When the (0001) surface of trigonal Nd₂S₂Te (P3̄m1) is calculated with HSE06, as a correction to r²SCAN+rVV10 (remark: about 0.5 eV less on a face of like energy; 4f levels left out), the HSE06 E_vac − E_VBM at the most stable surface is 6.16 eV and the electron affinity χ calculated with HSE06 is 3.79 eV. We ran HSE06, as a correction to r²SCAN on the (123̄2) surface of rhombohedral O₆Sn₃W (R3̄) (remark: a learned potential puts a cut that couldn't be used 0.24 J/m² lower) and found that its HSE06 E_vac − E_VBM at the most stable surface is 5.20 eV and its electron affinity χ calculated with HSE06 is 4.02 eV. When the (1 1 0) surface of tetragonal InKSe₂ (I4̄2d) is calculated with HSE06, as a correction to r²SCAN+rVV10, the HSE06 E_vac − E_VBM at the most stable surface is 5.62 eV and the electron affinity χ calculated with HSE06 is 3.40 eV. When the (1 1 1) surface of orthorhombic CN₂OSn₂ (Pccn) is calculated with HSE06, as a correction to r²SCAN+rVV10 (remark: about 0.3 eV more on a face of like energy), the HSE06 E_vac − E_VBM at the most stable surface is 4.94 eV and the electron affinity χ calculated with HSE06 is 3.23 eV. When the (11-1) surface of Ca5Si2N6 (C2/c) is calculated with HSE06, as a correction to r²SCAN+rVV10 (remark: about 0.5 eV more on a face of like energy), the HSE06 E_vac − E_VBM at the most stable surface is 2.97 eV and the electron affinity χ calculated with HSE06 is -0.42 eV. When the (0 1 1) surface of triclinic As₈S₉Te₃ (P1̄) is calculated with HSE06, as a correction to r²SCAN+rVV10, the HSE06 E_vac − E_VBM at the most stable surface is 5.79 eV and the electron affinity χ calculated with HSE06 is 4.76 eV. We ran HSE06, as a correction to r²SCAN+rVV10 on the (1 1 2) surface of tetragonal Cd₂SeTe (P4̄m2) and found that its HSE06 E_vac − E_VBM at the most stable surface is 5.88 eV and its electron affinity χ calculated with HSE06 is 4.45 eV. When the (0 0 1) surface of tetragonal Cd₂Hg₂MgTe₅ (I4̄m2) is calculated with HSE06, as a correction to r²SCAN+rVV10, the HSE06 E_vac − E_VBM at the most stable surface is 5.25 eV and the electron affinity χ calculated with HSE06 is 4.09 eV. When the (112̄0) surface of trigonal AgHoSTe (P3m1) is calculated with HSE06, with the vacuum from r²SCAN+rVV10 (remark: 4f levels left out), the HSE06 E_vac − E_VBM at the most stable surface is 4.94 eV and the electron affinity χ calculated with HSE06 is 2.87 eV. When the (1 0 0) surface of monoclinic Cu₂HgS₂SnTe₂ (C2) is calculated with HSE06, as a correction to r²SCAN+rVV10, the HSE06 E_vac − E_VBM at the most stable surface is 5.15 eV and the electron affinity χ calculated with HSE06 is 4.41 eV. When the (0 1 0) surface of M-FOSb is calculated with HSE06, as a correction to r²SCAN+rVV10, the HSE06 E_vac − E_VBM at the most stable surface is 6.75 eV and the electron affinity χ calculated with HSE06 is 2.34 eV. We ran HSE06, as a correction to r²SCAN+rVV10 on the (2 2 1̄) surface of monoclinic AgC₂LaO₆ (C2/c) and found that its HSE06 E_vac − E_VBM at the most stable surface is 7.24 eV and its electron affinity χ calculated with HSE06 is 2.26 eV. We ran HSE06, as a correction to r²SCAN+rVV10 on the (1110) surface of CdZn4O5 (I-4m2) and found that its HSE06 E_vac − E_VBM at the most stable surface is 6.74 eV and its electron affinity χ calculated with HSE06 is 4.81 eV. We ran HSE06, as a correction to r²SCAN+rVV10 on the (1 1 1̄) surface of monoclinic BaS₄Sn₃ (Pm) and found that its HSE06 E_vac − E_VBM at the most stable surface is 4.03 eV and its electron affinity χ calculated with HSE06 is 2.90 eV. When the (1 1 0) surface of tetragonal CdHg₂S₄Zn (I4̄) is calculated with HSE06, as a correction to r²SCAN+rVV10, the HSE06 E_vac − E_VBM at the most stable surface is 6.39 eV and the electron affinity χ calculated with HSE06 is 4.89 eV. When the (11-20) surface of HgCd4S5 (R3m) is calculated with HSE06, as a correction to r²SCAN+rVV10, the HSE06 E_vac − E_VBM at the most stable surface is 6.29 eV and the electron affinity χ calculated with HSE06 is 4.70 eV. We ran HSE06, as a correction to r²SCAN+rVV10 on the (0 0 1) surface of monoclinic Ag₂In₂Se₃Te (C2) (remark: from the mean of two faces 0.3 eV apart) and found that its HSE06 E_vac − E_VBM at the most stable surface is 5.76 eV and its electron affinity χ calculated with HSE06 is 4.75 eV. We ran HSE06, as a correction to r²SCAN+rVV10 on the (0 0 1) surface of tetragonal InS₃Sc (I4₁/amd) and found that its HSE06 E_vac − E_VBM at the most stable surface is 6.59 eV and its electron affinity χ calculated with HSE06 is 4.10 eV. When the (112̄0) surface of trigonal CdS₅Zn₄ (P3m1) is calculated with HSE06, as a correction to r²SCAN+rVV10, the HSE06 E_vac − E_VBM at the most stable surface is 6.31 eV and the electron affinity χ calculated with HSE06 is 3.65 eV. We ran HSE06, as a correction to r²SCAN+rVV10 on the (11-1) surface of Rb2SnTeSe2 (C2/m) (remark: about 0.6 eV more on a face of like energy) and found that its HSE06 E_vac − E_VBM at the most stable surface is 4.98 eV and its electron affinity χ calculated with HSE06 is 2.75 eV. When the (0001) surface of rhombohedral C₂MgO₆Tl₂ (R3̄m) is calculated with HSE06, as a correction to r²SCAN+rVV10 (remark: the crystal distorts in a learned potential), the HSE06 E_vac − E_VBM at the most stable surface is 5.83 eV and the electron affinity χ calculated with HSE06 is 1.12 eV. We ran HSE06, as a correction to r²SCAN+rVV10 on the (1 1 2) surface of tetragonal BaTe₂ (I4/mcm) and found that its HSE06 E_vac − E_VBM at the most stable surface is 4.15 eV and its electron affinity χ calculated with HSE06 is 3.03 eV. We ran HSE06, as a correction to r²SCAN+rVV10 on the (0 1 0) surface of orthorhombic Ba₄OP₂ (Cmce) (remark: about 0.7 eV less on a face of like energy; the crystal distorts in a learned potential) and found that its HSE06 E_vac − E_VBM at the most stable surface is 3.36 eV and its electron affinity χ calculated with HSE06 is 1.77 eV. When the (1 0 0) surface of monoclinic ORbTl (C2/m) is calculated with HSE06, as a correction to r²SCAN+rVV10, the HSE06 E_vac − E_VBM at the most stable surface is 3.76 eV and the electron affinity χ calculated with HSE06 is 1.78 eV. When the (0 1 0) surface of monoclinic O₄PbZr (P2/c) is calculated with HSE06, as a correction to r²SCAN+rVV10, the HSE06 E_vac − E_VBM at the most stable surface is 7.96 eV and the electron affinity χ calculated with HSE06 is 4.65 eV. We ran HSE06, as a correction to r²SCAN+rVV10 on the (1 1 1̄) surface of monoclinic Cd₂Se₃TeZn₂ (C2) and found that its HSE06 E_vac − E_VBM at the most stable surface is 6.02 eV and its electron affinity χ calculated with HSE06 is 4.17 eV. When the (0 0 1) surface of triclinic O₁₃Sc₂Te₅ (P1̄) is calculated with HSE06, as a correction to r²SCAN+rVV10, the HSE06 E_vac − E_VBM at the most stable surface is 5.84 eV and the electron affinity χ calculated with HSE06 is 1.72 eV. We ran HSE06, as a correction to r²SCAN+rVV10 on the (1 1 0) surface of tetragonal Ba₄Bi₂O (I4mm) (remark: a learned potential puts a cut that couldn't be used 0.07 J/m² lower) and found that its HSE06 E_vac − E_VBM at the most stable surface is 2.35 eV and its electron affinity χ calculated with HSE06 is 1.28 eV. When the (1 1 0) surface of tetragonal BeCdS₂ (I4̄2d) is calculated with HSE06, as a correction to r²SCAN+rVV10, the HSE06 E_vac − E_VBM at the most stable surface is 6.73 eV and the electron affinity χ calculated with HSE06 is 3.05 eV. We ran HSE06, as a correction to r²SCAN+rVV10 on the (0001) surface of rhombohedral As₂Ga₂O₇Sr (R32) (remark: about 2.0 eV more on a face of like energy) and found that its HSE06 E_vac − E_VBM at the most stable surface is 5.06 eV and its electron affinity χ calculated with HSE06 is -0.33 eV. We ran HSE06, as a correction to r²SCAN+rVV10 on the (1 0 0) surface of tetragonal Na₂Se₄SnSr (I4̄2m) and found that its HSE06 E_vac − E_VBM at the most stable surface is 6.67 eV and its electron affinity χ calculated with HSE06 is 3.76 eV. We ran HSE06, as a correction to r²SCAN+rVV10 on the (001) surface of Ge4Se9 (Pca21) (remark: from the mean of two unlike faces) and found that its HSE06 E_vac − E_VBM at the most stable surface is 6.09 eV and its electron affinity χ calculated with HSE06 is 3.87 eV.